| Compound | Case | Method | Remark | log10(k$_{max}$ / s⁻¹) for total one-step unimolecular decomposition at 200 °C, with k$_{max}$ an upper bound | log10(k$_{max}$ / s⁻¹) for total one-step unimolecular decomposition at 300 °C, with k$_{max}$ an upper bound |
|---|---|---|---|---|---|
| gaseous RuH2(PF3)4 | 10 Pa in 100 Pa of N2 | unimolecular rate theory on ωB97M(2)//PBE0-D3(BJ) | the same calculation in ωB97M-V missed its lab check on main-group rates | -1.4 | 1.9 |